Task: estimate the RPBE result for the (001) surface of Ce2CoGe (Pmmn) (remark: on (001), nearest to Ce).
Answer: RPBE energy of NH₃ fragments coadsorbed on neighboring sites -0.74 eV